Within r2SCAN, SrMgPt (space group Pnma) is found to have a crystal density of 7.09 g cm⁻³, a formation energy with respect to competing phases of -34 meV/atom, a cohesive energy (E_coh) of 3.86 eV/atom and a DOS(E_F) of 0.31 per eV per atom.

Within HSE06, Sr2Cu2MgO2S2 (space group I4/mmm) is found to have a net spin moment of 0.00 μ_B/atom.

BaBiO2Cl (space group Cmcm) was studied in r2SCAN, where its ε_∞ (r2SCAN) equals 3.93.

Within r2SCAN, a (10-12)-oriented AlHf3N2 surface (space group P63/mmc) is found to have a surface energy per unit area of 2.04 J m⁻².

Within r²SCANh, Mg4Ga8TiSn3N16 (space group I-4m2) is found to have a calculated energy band gap of 2.73 eV.

a (110)-oriented PbGe7 surface (space group P-43m) was studied in r2SCAN, where its workfunction equals 4.42 eV.

GdIrGe (space group Pnma) was studied in r2SCAN, where its mean atomic volume equals 19.0 Å³ per atom.

V3Sb4 (space group C2/m) was studied in r2SCAN, where its enthalpy of formation equals -0.14 eV/atom.

Within r2SCAN, ZrTa (space group Fd-3m) (no spin) is found to have a crystal density of 10.72 g cm⁻³, a cohesive energy (E_coh) of 6.78 eV/atom and a DOS(E_F) of 1.075 per eV per atom.

Within r²SCAN+rVV10, a (100)-oriented A15 Ti3Ir surface (space group Pm-3n) is found to have a surface energy per unit area of 2.52 J m⁻².

Within the study of a defect (r²SCAN, along one configuration coordinate), Na on La's site in tetragonal LaVO4 (space group I41/amd) is found to have a full width at half height of the defect luminescence band at 300 K of 0.55 eV and a Huang–Rhys parameter S of the defect center of 11.1.

Within r2SCAN, TaAu8 (space group I4/mmm) is found to have an enthalpy of formation of 0.05 eV/atom.

Within r2SCAN, CoNiGa2 (space group P4/mmm) (no spin) is found to have a mean atomic volume of 11.7 Å³ per atom.

H(i) in PdSbTe (space group P213) was studied in r2SCAN, where its H binding energy (one added atom) equals -0.72 eV, its relaxation volume Ω_rel of an interstitial hydrogen atom equals 10.9 Å^3 and its change in total magnetic moment of the cell on adding one H atom equals 0.00 μ_B.

Te4O9 (space group R-3) was studied in HSE06+D3, where its calculated energy band gap equals 3.72 eV.

NaGdO2 (space group R-3m) was studied in r2SCAN, where its enthalpy of formation equals -2.95 eV/atom.

Ag4Ir3Re(SO4)8 (space group P-1) was studied in r2SCAN, where its enthalpy of formation equals -1.09 eV/atom.

Within HSE06, LiGeSbTe3 (space group Imm2) is found to have a calculated energy band gap of 0.00 eV.

Within r2SCAN, CuAlSeS (space group Cc) is found to have a crystal density of 4.21 g cm⁻³, a formation energy with respect to competing phases of 5 meV/atom and a cohesive energy (E_coh) of 4.10 eV/atom.

Ag2TeO3 (space group P21/c) was studied in r2SCAN, where its shear modulus equals 8 GPa and its E equals 23 GPa.

Within the study of doping limits (r²SCAN+rVV10, against HSE06's band edges), HgCd2Te2Se (space group Cmc21) is found to have an n-type dopability limit below the conduction-band minimum (CBM) of -0.33 eV and a p-type dopability limit above the valence band edge of -0.23 eV.

Sc2SeS2 (space group Immm) was studied in the study of doping limits (r²SCAN, against HSE06's band edges), where its n-type dopability limit below the conduction-band minimum (CBM) equals -0.44 eV, its p-type dopability limit above the valence band edge equals 0.53 eV and its doping limit (lesser of n-type and p-type) equals -0.44 eV.

Within r2SCAN, a (100)-oriented La2IrGa surface (space group P21/m) is found to have a surface energy per unit area of 0.80 J m⁻².

ordered Hg0.5Zn0.5O (space group R-3m) (no spin) was studied in r²SCANh, where its mean atomic volume equals 13.4 Å³ per atom.